First-principles data

formula, symmetry, case, method, remark, result
BaRh2Zn3, No. 191, -, SevenNet-0 (machine-learned potential), doubtful: it relaxed to a cell whose proportions differ from the given one's by over 8%, C44 38.78 GPa; Voigt-Reuss-Hill Poisson ratio ν_VRH 0.366; longitudinal wave velocity of the polycrystalline aggregate 4.020 km/s; polycrystalline transverse sound velocity 1.847 km/s; θD from elastic constants 229.7 K
ordered In0.8Al0.2P, No. 119, -, LAK, doubtful: it includes the strain energy of another functional's geometry, ΔEf -0.51 eV/atom
GaMnV, No. 107, uniaxial strain ε = -0.75% along [001], PBEsol, -, minimum optical phonon frequency ω_min at the Γ point (imaginary modes negative) 186.6 1/cm
Al2InNP2, No. 156, -, PBEsol, without LO-TO splitting, highest phonon wavenumber at q = 0 (without LO–TO splitting) 679 1/cm
ordered CdS0.4Te0.6, No. 119, -, r2SCAN, -, V/N 30.9 Å³ per atom
NaO2Rb5Te, No. 123, -, HSE06, -, V/N 35.8 Å³ per atom
ordered Ta0.5Nb0.5Mo4, No. 65, +1% biaxial strain parallel to (001), HSE06, -, calculated electronic band gap 0.00 eV
CoIr2Ru2, No. 71, -, optB88-vdW, -, density of states within about 0.2 eV of the Fermi energy 1.094 states/eV per atom; spin polarisation of the electronic states near the Fermi level 1.42 %; largest single-site spin moment (m_max) 0.656 μB
B6NbTa2, No. 191, -, SevenNet-0 (machine-learned potential), without LO-TO splitting, highest phonon wavenumber at q = 0 (without LO–TO splitting) 859 1/cm
CdIn4O8Zn, No. 160, -, AM05, -, average electron effective mass 0.16 m_e
Ti6Nb2Pd3Pt, I4mm, -, TPSS, -, density of states within about 0.4 eV of the Fermi energy 1.226 states/eV per atom
CaNiSi2, No. 12, -, HSE06, -, V/N 17.5 Å³ per atom
CuMn4Pd3, No. 123, -, r2SCAN, not the ground state, net magnetization 2.23 Bohr magnetons per atom
Co3FePd2, No. 10, cell parameters taken from FeCo3Ni2, HISS, -, calculated electronic band gap 0.00 eV
AuS2Sc, No. 160, -, AM05, -, calculated lowest direct bandgap 1.322 eV
Al2O6SrTi, No. 148, -, HSE06, -, average electron effective mass 2.39 m_e